Calculated properties

LDA run on ordered HfS₁.₂₅Se₀.₅Te₀.₂₅ (Cm, #8), neutral Hf monovacancy (next to 3 S, 1 Se and 2 Te), 24-atom cell (remark: doubtful: the average over energy may be far from the value at the Fermi level itself, and can even change the other way) finished: average DOS within approximately ±0.4 eV of the Fermi level = 0.072 states/eV per atom